Calculated properties

SrSc2ZrO6 [P4/mmm] was studied in rigid-ion Morse (force field) (remark: without LO-TO splitting), where its highest-frequency Γ mode without LO–TO splitting equals 972 1/cm.